Computed values

crystal & space group & system & method & remark & result \\
\hline
Sb$_{3}$SeS$_{3}$ & P-1, triclinic & - & HSE06 with spin–orbit coupling & - & undoped Seebeck coefficient with scattering by density of states (300 K) -2 μV/K; undoped Seebeck coefficient with scattering by density of states (600 K) -10 μV/K; undoped Seebeck coefficient with scattering by density of states (900 K) -16 μV/K \\
CuZrF$_{6}$·4H$_{2}$O & P2$_{1}$/c, monoclinic & - & r2SCAN+rVV10 and HSE06 & - & static permittivity 6.4 \\
BaCO$_{3}$ & R3m, rhombohedral & - & r²SCAN & - & highest polar longitudinal frequency 1525 cm-1 \\
double perovskite Sr$_{2}$InTaO$_{6}$ & - & p-type carriers & r2SCAN with spin–orbit coupling & - & Seebeck coefficient at 300 K (doping 1e+18 per cm³) 751 μV/K; Seebeck coefficient at 300 K (doping 1e+19 per cm³) 553 μV/K; Seebeck coefficient at 300 K (doping 1e+20 per cm³) 356 μV/K; Seebeck coefficient at 300 K (doping 1e+21 per cm³) 167 μV/K \\
Sr$_{6}$Bi$_{2}$O$_{11}$ & P1, triclinic & - & r²SCAN & signs depend on the cell's orientation & piezoelectric stress coefficient (e21) 0.03 C/m²; piezoelectric stress coefficient (e22) -0.13 C/m²; piezoelectric stress coefficient (e23) 0.03 C/m²; piezoelectric stress coefficient (e24) -0.04 C/m²; piezoelectric stress coefficient (e25) -0.02 C/m²; piezoelectric stress coefficient (e26) -0.08 C/m² \\
Sr$_{3}$CaMn$_{2}$O$_{5}$S$_{2}$ & I-4m2, tetragonal & evaluated at temperature T = 300 K & r²SCAN & - & lattice thermal conductivity within one 100 nm grain (a) 4.0 W/(m K); lattice thermal conductivity within one 100 nm grain (b) 4.0 W/(m K); lattice thermal conductivity within one 100 nm grain (c) 0.92 W/(m K) \\
BaNiC$_{2}$ & Amm2, orthorhombic & - & r²SCAN & signs depend on the cell's orientation & piezoelectric stress coefficient (e15) -0.03 C/m²; piezoelectric stress coefficient (e24) -0.05 C/m²; piezoelectric stress coefficient (e31) 0.40 C/m²; piezoelectric stress coefficient (e32) 0.70 C/m²; piezoelectric stress coefficient (e33) -0.25 C/m² \\
Zr2TiNi4Sb4 & I-42m & electrons & HSE06 with spin–orbit coupling & - & highest power factor over relaxation time (with a coefficient of at least 100 microvolt per K, 600 K) 34 ×10¹⁰ W/(m K² s) \\
AgMg$_{2}$AlTe$_{4}$ & I-42m, tetragonal & p-type carriers & r2SCAN with spin–orbit coupling & - & highest power factor over relaxation time (300 K) 8.1 ×10¹⁰ W/(m K² s); highest power factor over relaxation time (600 K) 21 ×10¹⁰ W/(m K² s); highest power factor over relaxation time (900 K) 30 ×10¹⁰ W/(m K² s) \\
Ba2Ag2SeS2 & C2/m & - & HSE & - & electronic permittivity 5.69; refractive index 2.38; birefringence 0.134; reflectance below the gap 0.167; electronic polarisability 28.5 Å³ per formula unit \\
Ca$_{3}$HfZr$_{2}$N$_{6}$ & C2/m, monoclinic & - & r²SCAN & - & rms displacement along one axis at 0 K (Ca) 0.043 Å; rms displacement along one axis at 0 K (Hf) 0.028 Å; rms displacement along one axis at 0 K (Zr) 0.033 Å; rms displacement along one axis at 0 K (N) 0.053 Å \\
Ca$_{3}$Si$_{9}$B$_{36}$C & R3m, rhombohedral & evaluated at temperature T = 300 K & r²SCAN & - & cubic forces at classical thermal displacements percent of harmonic 12; four phonon percent of heat carrying phonons scattering 1; tunnelling percent of conductivity 1 \\